a single Pt atom inserted into an amorphous SiCN:H network with 39 at.% H (net charge 0, mean of per-cell minimum-energy sites) was studied in r2SCAN meta-GGA (remark: this method missed its lab check; the glass is a bond-switching model), where its minimum interatomic distance to Pt equals 1.87 Å.